Calculated properties

| formula | space group | case | functional | remark | result |
|---|---|---|---|---|---|
| Nb$_4$N$_3$ | No. 139 | vacancy-mediated migration of Mn, Nb-site species + V_Nb pair, chemical-potential range cut off by elemental precipitation or spontaneous vacancies, stability against other compounds not imposed | r2SCAN | this method missed its lab check; diffusion in real samples may be far faster | activation energy of diffusion with equilibrium vacancies (Nb-rich) 5.03 eV; activation energy of diffusion with equilibrium vacancies (N-rich) 3.40 eV |
| Cu | No. 225 | vacancy-mediated migration of Be, Cu-site substitutional–vacancy pair, vacancy also on the Cu site | PBEsol on r2SCAN geometries | the same calculation in r2SCAN missed its lab check on differences between solutes | activation energy of diffusion with equilibrium vacancies 1.87 eV; activation energy of diffusion at a fixed vacancy concentration 0.62 eV |